Simulation summary

Q: What does rSCAN give for the v_{Cu}^0 defect in θ-Al2Cu (calculated in a cell of 24 atoms)?
A: The density of electronic states g(E) within roughly 0.4 eV on either side of the Fermi level is 0.345 states/eV per atom.

Q: What does DFT-PBEsol give for trigonal ZrTa2C3 [P-3m1]?
A: The density of electronic states g(E) within roughly 0.4 eV on either side of the Fermi level is 0.299 states/eV per atom.

Q: What does DFT (LDA) give for the v_{Ti}^0 defect in trigonal titanium disulfide (TiS2) [P-3m1] (calculated in a cell of 27 atoms)?
A: The density of electronic states g(E) within roughly 0.4 eV on either side of the Fermi level is 0.370 states/eV per atom.

Q: What does DFT-PBE give for the v_{O}^0 defect (next to 1 Nb and 1 Ti) in tetragonal Sr2TiNbO6 [P4/mmm] (calculated in a cell of 30 atoms)?
A: The density of electronic states g(E) within roughly 0.4 eV on either side of the Fermi level is 0.304 states/eV per atom.

Q: What does revTPSS give for SrNi2As2 [Fmmm]?
A: The density of electronic states g(E) within roughly 0.4 eV on either side of the Fermi level is 0.641 states/eV per atom.

Q: What does DFT (LDA) give for a neutral C interstitial in Ti2C [Fd-3m] (24-atom cell)?
A: The density of electronic states g(E) within roughly 0.4 eV on either side of the Fermi level is 0.516 states/eV per atom.

Task: estimate the DFT-PBE result for famatinite-type Cu3AsSe4.
Answer: density of electronic states g(E) within roughly 0.4 eV on either side of the Fermi level 0.450 states/eV per atom

Task: estimate the rev-vdW-DF2 result for the In_{Mo} defect in trigonal TaMoSe2Te2 [P3m1] (1 in every 4 substituted).
Answer: density of electronic states g(E) within roughly 0.4 eV on either side of the Fermi level 0.684 states/eV per atom

Task: estimate the DFT-PBEsol result for the Ag_{Ir} defect in C15 YIr2 [Fd-3m] (1 in every 16 substituted).
Answer: density of electronic states g(E) within roughly 0.4 eV on either side of the Fermi level 0.688 states/eV per atom

Q: What does AM05 give for P substituting for C in TiTaC2 [R-3m] (1 in 14)?
A: The density of electronic states g(E) within roughly 0.4 eV on either side of the Fermi level is 0.311 states/eV per atom.

Q: What does DFT-PBEsol give for monoclinic Mo3Ag [P2/m]?
A: The density of electronic states g(E) within roughly 0.4 eV on either side of the Fermi level is 0.787 states/eV per atom.

Task: estimate the DFT (LDA) result for the In_{i}^0 defect in orthorhombic In3SbBi2 [Pmm2] (calculated in a cell of 24 atoms).
Answer: density of electronic states g(E) within roughly 0.4 eV on either side of the Fermi level 0.380 states/eV per atom

Q: What does DFT (LDA) give for a neutral Si-on-Ni antisite (site 3 of 3) in PdNi3Si4 [Pm] (32-atom cell)?
A: The density of electronic states g(E) within roughly 0.4 eV on either side of the Fermi level is 0.326 states/eV per atom.

Q: What does DFT-PBEsol give for Cr [Im-3m] (remark: doubtful)?
A: The density of electronic states g(E) within roughly 0.4 eV on either side of the Fermi level is 0.764 states/eV per atom.

Task: estimate the DFT (LDA) result for the Ag_{Ni} defect in MnP-type nickel monosilicide (1 in every 16 substituted).
Answer: density of electronic states g(E) within roughly 0.4 eV on either side of the Fermi level 0.311 states/eV per atom

Task: estimate the DFT-PBEsol result for rhombohedral Ca3La3Cd2 [R-3m].
Answer: density of electronic states g(E) within roughly 0.4 eV on either side of the Fermi level 1.332 states/eV per atom, Voigt–Reuss–Hill shear modulus 10.46 GPa, E_Hill 28.11 GPa, C11 49.65 GPa, C12 24.57 GPa and C13 17.97 GPa

Task: estimate the DFT-PBEsol result for the Fe_{W} defect in orthorhombic TaW [Cmmm] (12.5% Fe doping).
Answer: density of electronic states g(E) within roughly 0.4 eV on either side of the Fermi level 0.655 states/eV per atom

Task: estimate the RPBE result for the Se_{P} defect in trigonal MnTiP2 [P-3m1] (25% Se doping).
Answer: density of electronic states g(E) within roughly 0.4 eV on either side of the Fermi level 0.685 states/eV per atom, spin polarization around the Fermi energy -19.86 %, total magnetic moment per cell 5.766 μB and max. atomic spin moment ms 2.876 μB

Task: estimate the DFT-PBE result for the Cd_{Mg}^0 defect in orthorhombic ordered Mg0.5Cd0.5Se0.25Te0.75 [Pmmm] (calculated in a cell of 32 atoms).
Answer: density of electronic states g(E) within roughly 0.4 eV on either side of the Fermi level 0.185 states/eV per atom

Task: estimate the DFT-PBEsol result for Co23B6 [Fm-3m].
Answer: density of electronic states g(E) within roughly 0.4 eV on either side of the Fermi level 1.090 states/eV per atom, spin polarization around the Fermi energy -52.79 % and max. atomic spin moment ms 1.898 μB

Task: estimate the DFT-PBEsol result for CoNiB2 [Amm2].
Answer: density of electronic states g(E) within roughly 0.4 eV on either side of the Fermi level 0.473 states/eV per atom

Task: estimate the DFT-PBE result for Nb substituting for Ta in TaMoS2Te2 [P-6m2] (1 in 4).
Answer: density of electronic states g(E) within roughly 0.4 eV on either side of the Fermi level 0.536 states/eV per atom

Task: estimate the DFT-PBEsol result for the Co_{Ta}^0 defect in cubic ordered Ta0.5Nb0.5Co2 [F-43m] (calculated in a cell of 24 atoms).
Answer: density of electronic states g(E) within roughly 0.4 eV on either side of the Fermi level 1.438 states/eV per atom, spin polarization around the Fermi energy -12.48 % and max. atomic spin moment ms 0.975 μB

Task: estimate the PBE+D3 result for rhombohedral InBP2 [R3m] (-1% biaxial strain in the (0001) plane, indexed on the ordered cell).
Answer: density of electronic states g(E) within roughly 0.4 eV on either side of the Fermi level 0.102 states/eV per atom

Task: estimate the DFT-PBEsol result for the P_{Si} defect in cubic Si4C3Ge [P-43m] (1 in every 32 substituted).
Answer: density of electronic states g(E) within roughly 0.4 eV on either side of the Fermi level 0.075 states/eV per atom

Q: What does rev-vdW-DF2 give for the Al_{Si} defect in orthorhombic ordered Ni2Ge0.5Si0.5 [Pmn21] (1 in every 4 substituted)?
A: The density of electronic states g(E) within roughly 0.4 eV on either side of the Fermi level is 0.439 states/eV per atom.

Task: estimate the DFT-r2SCAN result for K substituting for Na in NaTh3 [Pm-3m] (1 in 8).
Answer: density of electronic states g(E) within roughly 0.4 eV on either side of the Fermi level 1.368 states/eV per atom

Task: estimate the rSCAN result for Si4Ge3C [P-43m].
Answer: density of electronic states g(E) within roughly 0.4 eV on either side of the Fermi level 0.055 states/eV per atom and mixing energy relative to SiGe and SiC in the F-43m structure 287.8 meV/atom

Task: estimate the DFT-PBEsol result for the v_{Co}^0 defect in CaF2-type cobalt disilicide (calculated in a cell of 24 atoms).
Answer: density of electronic states g(E) within roughly 0.4 eV on either side of the Fermi level 0.340 states/eV per atom

Task: estimate the DFT (LDA) result for the K_{Ba} defect in double perovskite Ba2CaIrO6 (1 in every 6 substituted) (remark: doubtful).
Answer: density of electronic states g(E) within roughly 0.4 eV on either side of the Fermi level 0.609 states/eV per atom

Task: estimate the r2SCAN+rVV10 result for orthorhombic zirconium diarsenide (ZrAs2) [Pnma].
Answer: density of electronic states g(E) within roughly 0.4 eV on either side of the Fermi level 0.156 states/eV per atom

Q: What does DFT-PBE give for Sn2CGe [P-4m2]?
A: The density of electronic states g(E) within roughly 0.4 eV on either side of the Fermi level is 0.209 states/eV per atom.